At the GGA-PBE level, Mg₃In₂SiO₈ (space group Cm, No. 8) shows an average bond length from Mg to its 4 closest atoms of 1.999 angstrom. At the GGA-PBE level, MgZn₃Si₄N₈ (space group P1, No. 1) shows an average bond length from Mg to its 4 closest atoms of 2.088 angstrom. At the GGA-PBEsol level, Mg₂Cd₂SSeTe₂ (space group Pmm2, No. 25) shows an average bond length from Mg to its 4 closest atoms of 2.649 angstrom. According to GGA-PBEsol, MgGeO₃ (space group Cm, No. 8) has an average bond length from Mg to its 4 closest atoms of 1.987 angstrom.